Calculated properties

NiSi2 in Fm-3m, freestanding 0.62-nm-thick (111)-oriented thin film, 6 atomic planes, both surfaces ending in Si 0.78 Å above the adjacent Ni plane as cut, ordered N overlayer adsorbed on the upper surface at a coverage of 8 atoms nm⁻² / PBEsol on rescaled r²SCAN geometries (remark: not checked against measurements) / E_ads per N atom (vs. ½ N2, negative = exothermic, ZPE excluded): 1.14 eV
Mo in Im-3m, freestanding 1.12-nm-thick (110)-oriented thin film, slab of 5 atomic layers, ordered N adlayer (7.1 atoms/nm²) on the top surface / RPBE on rescaled r²SCAN geometries (remark: not checked against measurements) / E_ads per N atom (vs. ½ N2, negative = exothermic, ZPE excluded): -1.23 eV
IrAl in Pm-3m, freestanding 1.06-nm-thick (110)-oriented thin film, slab of 5 atomic layers, ordered N adlayer (7.9 atoms/nm²) on the top surface / r²SCAN (remark: not checked against measurements; the adsorbed layer is unstable against desorbing as molecules) / E_ads per N atom (vs. ½ N2, negative = exothermic, ZPE excluded): 0.58 eV
RuAl in Pm-3m, freestanding 0.78-nm-thick (111)-oriented thin film, 9 atomic layers thick, Al-terminated top and bottom, top side covered with 6.5 ordered N adatoms per nm² / RPBE on rescaled r²SCAN geometries (remark: not checked against measurements) / E_ads per N atom (vs. ½ N2, negative = exothermic, ZPE excluded): 0.41 eV
Ir in Fm-3m, freestanding 0.67-nm-thick (111)-oriented thin film, slab of 3 atomic layers, ordered N adlayer (7.8 atoms/nm²) on the top surface / RPBE on rescaled r²SCAN geometries (remark: not checked against measurements) / E_ads per N atom (vs. ½ N2, negative = exothermic, ZPE excluded): 0.49 eV